{"compound": "substrate-free ZrO₂ film with a thickness of 8 cation layers, cut parallel to the (011) plane of the polar Pca21 crystal", "system": "polar axis c, with 1 × (F⁻ added on the positive face and O replaced by F on the negative face) per 38 Å² cell", "method": "one-shot HSE06 on r²SCAN+rVV10 orbitals and geometries", "remark": "not checked against measurements; rough, as the bare film leaves this phase", "reaction energy ΔEr of the bare film with HF, releasing H₂O, per pair of charges placed on the faces (negative if exothermic) [eV]": -1.667}